Computed values

NaAsTe₂ in R3̄m | r²SCAN | ΔE_f -0.41 eV per atom
Hf₂PdSb₃ in P4̄m2 | GGA-PBEsol | ΔE_f -0.53 eV per atom
LuAlTa₂O₈ in Imm2 | r²SCAN | ΔE_f -3.26 eV per atom
CsAuC₂ in P4₂/mmc | DFT-LDA (remark: doubtful: it includes the strain energy of another functional's geometry) | ΔE_f 0.31 eV per atom
Cd₅SSe₄ in I4̄m2 | PET-MAD-S 1.6 (machine-learned potential) | ΔE_f -0.77 eV per atom
Ru₂RhPt in P2/m | optB86b-vdW | ΔE_f 0.06 eV per atom
Zn2SiO4 in I-42d | MS-B86bl (remark: doubtful: it includes the strain energy of another functional's geometry) | ΔE_f -1.88 eV per atom; vs measured: Zn2SiO4 (R-3): formation enthalpy -1636.7 kJ/mol (298 K)
Pt2SeS3 in P-3m1 | r²SCAN+D3(BJ) | ΔE_f -0.50 eV per atom
La2ZnGa in Pmm2 | SOGGA | ΔE_f -0.43 eV per atom
AgCr4NiTe8 in F-43m | r²SCAN (remark: doubtful) | ΔE_f -0.36 eV per atom
MgTi2B6 in P6/mmm | MS-B86bl | ΔE_f -0.71 eV per atom
SnGePb in P3m1 | rVV10 | ΔE_f 0.22 eV per atom
YNbO₄ in Cmc2₁ | TM | ΔE_f -3.17 eV per atom
TiPtGe in P6₃mc | r²SCAN+rVV10 | ΔE_f -0.84 eV per atom
Sn4SiGe5 in Cm | DFT-LDA | ΔE_f 0.06 eV per atom
Li₂Ge₄Sb₅As in Cm | r²SCAN-L (remark: doubtful: it includes the strain energy of another functional's geometry) | ΔE_f -0.08 eV per atom
HfZrZnIn in P4mm | RPA@r²SCAN | ΔE_f -0.24 eV per atom
FePt4 in I4/m | MACE-MPA-0 (machine-learned potential) | ΔE_f -0.16 eV per atom
BaAgPO₄ in I4̄ | GGA-PBEsol | ΔE_f -2.14 eV per atom
AgAlGeSe₄ in I4̄ | PET-OMat-S (machine-learned potential) | ΔE_f -0.48 eV per atom
KGaSe₃ in Cmc2₁ | r²SCAN | ΔE_f -0.66 eV per atom
Ti2CuAl5 in P4/mmm | PET-OMAD-S (machine-learned potential) | ΔE_f -0.28 eV per atom
PtAlO₂ in R3̄m | RPA@r²SCAN | ΔE_f -2.20 eV per atom
Mg4AsPN6 in Cm | HSE (remark: doubtful: it includes the strain energy of another functional's geometry) | ΔE_f -0.78 eV per atom
Ru₃Mo₃Al₂ in R32 | GGA-PBEsol | ΔE_f -0.17 eV per atom
RbKAlF₅ in Pmmm | r²SCAN+D3(BJ)-ATM | ΔE_f -3.54 eV per atom
Ca₄SeS₂Te in Pmmm | GGA-PBEsol | ΔE_f -1.97 eV per atom
HfTiSnO₆ in P312 | SevenNet-l3i5 (machine-learned potential) | ΔE_f -2.65 eV per atom
Sb2SiO5 in Cmc21 | GGA-PBEsol | ΔE_f -1.87 eV per atom
BaAgO₂ in P4/mmm | DFT-LDA | ΔE_f -1.79 eV per atom
IrCu2Al3 in P-3m1 | PET-MAD-S 1.6 (machine-learned potential) | ΔE_f -0.54 eV per atom
Sb2GeO5 in Cmc21 | GGA-PBEsol | ΔE_f -1.44 eV per atom